Computed values

HSE run on SnAu3CaGe (#187) (remark: without LO-TO splitting) finished: highest-frequency Γ mode without LO–TO splitting = 168 cm⁻¹
PET-OMAD-S (machine-learned potential) run on Mg4SrK (#216) (remark: without LO-TO splitting) finished: highest-frequency Γ mode without LO–TO splitting = 232 cm⁻¹
PET-OMAD-S (machine-learned potential) run on ordered Sn0.5Ge0.2Si0.3 (#160) (remark: without LO-TO splitting) finished: highest-frequency Γ mode without LO–TO splitting = 375 cm⁻¹
MACE-MPA-0 (machine-learned potential) run on SnBi12O20 (#197) (remark: without LO-TO splitting) finished: highest-frequency Γ mode without LO–TO splitting = 577 cm⁻¹
r²SCAN run on Al5NbTi2 (#47) (remark: without LO-TO splitting) finished: highest-frequency Γ mode without LO–TO splitting = 366 cm⁻¹
GGA-PBEsol run on YAgMgCa (#216), +2.4% [110] uniaxial strain (remark: without LO-TO splitting) finished: highest-frequency Γ mode without LO–TO splitting = 231 cm⁻¹
r²SCAN+rVV10 run on ordered YAl0.5In0.5I4 (#2) (remark: without LO-TO splitting) finished: highest-frequency Γ mode without LO–TO splitting = 183 cm⁻¹
r²SCAN run on ZnRh2TiLa (#119), cell parameters taken from LaTiPt2Zn (remark: without LO-TO splitting) finished: highest-frequency Γ mode without LO–TO splitting = 233 cm⁻¹